DFT results

Formula & Symmetry & Case & experiment & Method & Computed electronic band gap [eV] \\
\hline
MoGeSi & Fdd2 & - & - & DFT (LDA) & 0.00 \\
wurtzite AlN & P63mc & (10-10) surface, 16.2 Å film & bulk AlN (wurtzite, P63mc): band gap 6.2 eV (298 K) & HSE06@PBE & 4.04 \\
4H-SiC & - & (10-10) facet, H-passivated thin film, t = 10.7 Å & bulk SiC (4H, P63mc): band gap 3.25 eV (300 K) & DFT-PBEsol & 2.46 \\
Al & Fm-3m & (110) surface, 8.5 Å film & bulk Al (Fm-3m): band gap 0 eV (a metal, no gap) & DFT (r2SCAN) & 0.00 \\
KSbO2 & C2/c & (001) facet, thickness t = 4.6 Å & - & LAK & 2.66 \\
In2GaP2As & P3m1 & - & - & HSE03 & 0.63 \\
TlAlPAs & P3m1 & (11-20) surface, 10.3 Å film & - & HSE06+D3(BJ) & 1.15 \\
AlAs & - & (110) facet, thickness t = 12.2 Å & bulk AlAs (F-43m): band gap 2.13 eV (indirect) & LAK & 1.61 \\